First-principles data

[DFT (LDA)] PtNi4Cu4 (space group I4/mmm), (100) surface, 7.6 Å film: density of states within about 0.2 eV of the Fermi level = 1.262 states/eV per atom, spin polarisation near the Fermi level = -53.36 %, largest spin moment on one atom = 0.565 μB
[MACE-MPA-0 (machine-learned potential)] V-Mo-Sn compound V₃Mo₂Sn (space group #65): formation energy = -0.06 eV/atom
[DFT-PBEsol] sodium beryllium sulfide Na₂BeS₂ (space group #15), substitutional P on the S site, 1/12 substitution (remark: doubtful: it relaxed to a cell whose proportions differ from the given one's by over 8%): net spin moment of the cell = 1.002 μB, largest spin moment on one atom = 0.295 μB
[DFT (r2SCAN)] B20 PtAl (space group P213), Cr substituting for Pt, 1 in 32: lattice constant a = 4.883 Å, mean distance from the doped site to its 7 nearest neighbours = 2.697 Å, change in volume per atom = 0.232 %
[r2SCAN+SOC] Ta4Nb3 (space group R-3m), (0001) surface, 19.8 Å film: theoretical band gap = 0.00 eV
[rev-vdW-DF2] niobium selenide NbSe₂ (space group #194), substitutional Mn on the Nb site (site 2 of 2), 1/12 substitution: lattice constant a = 3.436 Å, lattice constant c = 25.01 Å, mean distance from the doped site to its 6 nearest neighbours = 2.482 Å, change in volume per atom = -0.609 %
[TPSSh] In2AlPAs2 (space group I-4m2): theoretical widest gap near the Fermi level = 1.331 eV, theoretical gap between filled and empty levels = 1.331 eV
[HSE12s] Al₃BN₂P₂ (space group #156): theoretical band gap = 0.00 eV
[rSCAN] Mg-Cd-Sc-Ag compound MgCdSc₃Ag (space group #139) (remark: doubtful: it includes the strain energy of another functional's geometry): formation energy = -0.23 eV/atom
[MS-B86bl] Cs2Lu2Bi2S (space group I4/mmm), neutral Lu vacancy, 35-atom cell: density of states within about 0.4 eV of the Fermi level = 0.300 states/eV per atom
[DFT (r2SCAN)] HfTi2MoN4 (space group P-3m1), (11-20) surface, 7.3 Å film: surface energy = 2.32 J/m2
[MACE-MPA-0 (machine-learned potential)] strontium iridium rhodium oxide SrIrRhO₆ (space group #149): transverse speed of sound in a polycrystal = 2.235 km/s, elastic Debye temperature = 305.8 K
[hybrid DFT (HSE06)] ordered PbIn₁.₅Ga₀.₅O₄ (space group #166): energy of mixing from PbIn2O4 and PbGa2O4 in the Fd-3m structure = -12.45 meV/atom
[SOGGA] barium bismuth sulfide Ba₂Bi₂S₅ (space group #12): theoretical smallest direct gap = 1.425 eV
[DFT (LDA)] V-Ir-Ga compound VIr₄Ga₃ (space group #12), substitutional Hg on the Ga site (next to 8 Ir and 4 V), 1/12 substitution: density of states within about 0.4 eV of the Fermi level = 0.552 states/eV per atom, spin polarisation near the Fermi level = 13.69 %, net spin moment of the cell = 0.841 μB, largest spin moment on one atom = 0.232 μB
[hybrid DFT (HSE06)] W-Ir-Co compound WIr₂Co (space group #40): theoretical band gap = 0.00 eV
[DFT-PBEsol] barium bismuth phosphide Ba₅Bi₂P (space group #2), substitutional Pb on the Bi site, 1/8 substitution: density of states within about 0.4 eV of the Fermi level = 0.580 states/eV per atom
[MGGAC] RuSbP (space group #31): hole mass (harmonic mean over directions) = 0.779 m_e
[AM05] Ti-W-Pt-Al compound TiWPt₂Al₄ (space group #25), substitutional Pb on the Al site (site 2 of 4), 1/16 substitution (remark: doubtful: it includes the strain energy of another functional's geometry): substitution energy = 2.49 eV
[DFT (r2SCAN)] lanthanum telluride La₃Te₄ (space group #220), neutral Te-site vacancy, 28-atom simulation cell: density of states within about 0.4 eV of the Fermi level = 0.784 states/eV per atom
[TASK] Mg-In-Ga compound MgIn₄Ga₄ (space group #139), neutral H interstitial, 27-atom simulation cell: density of states within about 0.4 eV of the Fermi level = 0.349 states/eV per atom
[PBEsol+DMFT] Y-Fe-Ga compound Y₄FeGa₁₂ (space group #229), neutral Y self-interstitial, 34-atom simulation cell: largest lasting moment of a d shell in the paramagnet = 0.644 μB, largest instantaneous moment of a d shell = 1.827 μB
[DFT-PBEsol] hafnium tantalum silicide HfTaSi (space group #46): elastic Debye temperature = 403.0 K
[mBEEF] wurtzite InN (space group #186), substitutional Ag on the In site, 1/18 substitution (remark: doubtful: it includes the strain energy of another functional's geometry): substitution energy = 4.27 eV